Simulation summary

Formula, System, Functional, Remark, Hole barrier (interface that the polarization points toward) [eV]
ferroelectric Pca2_1 HfO2(001) film sandwiched between C-terminated TaC(111) electrodes under short-circuit conditions, "8 cation planes thick, rock-salt TaC strained to fit the film, single domain, polarization counted from cubic fluorite", TASK on r2SCAN+rVV10 geometries, the same calculation in HSE06 missed its lab check; an electrode reconstructed; an interface reacted, 1.87